| crystal | symmetry | case | functional | result |
|---|---|---|---|---|
| yttrium disilicide | P6/mmm | +3.6% strain along the [1-100] axis, no transverse cell relaxation | SevenNet-0 (machine-learned potential) | lowest optical phonon at the zone centre (negative if imaginary) -36.59 cm⁻¹ |
| Sr4Au2N | I4/mmm | - | PET-OMat-S (machine-learned potential) | energy of formation -0.63 eV per atom |